{"compound": "Si(100)-(2×1) with every dimer capped by one OH and one H, the OH groups aligned on one side of the row", "system": "Co atom (in C3HCoNO4; bonded to 3 C and N, and to Si of the surface) of reacted Co(CO)3(NO) (turned into C3HCoNO4 (with H from the slab, on Si)), coverage 0.85 per nm²", "method": "r2SCAN+rVV10", "remark": "the surface is metastable, as it has a lower form; other products may be lower", "smallest bond length d(Co–C) [Å]": 1.72, "distance from Co to its farthest bonded C neighbor [Å]": 1.77, "interatomic distance between bonded Co and N atoms [Å]": 2.03, "cobalt–silicon bond distance to the surface [Å]": 2.25, "vertical distance above the highest heavy atom of the adsorbate-free surface [Å]": 0.7}
{"compound": "clean Co(0001) surface", "system": "Co atom (in C5H5Co; bonded to 5 C, and to 3 Co of the surface) of the adsorbed product of the step Co(C5H5)(CO)* → Co(C5H5)* + CO* (earlier: CoCp(CO)2 dissociates at its bond to CO), coverage 1.19 per nm²", "method": "r2SCAN+rVV10", "remark": "the product may have lower forms", "smallest bond length d(Co–C) [Å]": 2.16, "distance from Co to its farthest bonded C neighbor [Å]": 2.17, "shortest bond length Co-Co (to the surface) [Å]": 2.27, "longest bond length Co-Co (to the surface) [Å]": 2.28, "vertical distance above the highest heavy atom of the adsorbate-free surface [Å]": 1.7}